Calculated properties

an N vacancy near the interface of amorphous Al2O3 on amorphous Si3N4, 3.1 Å into the amorphous Si3N4 from interface 2, at a site bonded to 3 Si by DFT-HSE06 (remark: one site in one model; a metastable level; not converged with the cell's size; this method missed its lab check; includes rebonding) → vertical defect level above the valence band edge of amorphous Si₃N₄, charge state 0 to +1 1.51 eV, Franck-Condon relaxation energy in charge state +1 after the vertical transition from 0 1.68 eV, offset ΔQ of the potential energy minima in the configuration coordinate diagram, +1/0 4.7 amu^½ Å